FrAmS2O8 in P-1, No. 2 / r2SCAN shifted to the HSE06 gap / refractive index at 589 nm (at 25° from b) 1.57 / refractive index at 589 nm (at 53° from a) 1.58 / refractive index at 589 nm (at 20° from c) 1.58
Hf-Zr-Al compound HfZr12Al3 in P4/mmm, No. 123 / r2SCAN / states at the Fermi level 0.97 per eV per atom